Calculated properties

## Bi(0001) on ZrSi(111) (FeB structure)
r2SCAN+rVV10 results
work of adhesion (lesser of the work of separation and twice the metal surface energy): 0.52 J m⁻²

## YIrAl₅ (space group P4/mmm), Mössbauer hyperfine parameters of 193Ir
DFT-r2SCAN results
Ir Mössbauer ΔE_Q: 0.96 mm/s
electric field gradient (EFG) V_zz at iridium nuclei: 6.23 ×10²¹ V/m²
EFG asymmetry parameter η at the Ir site: 0.00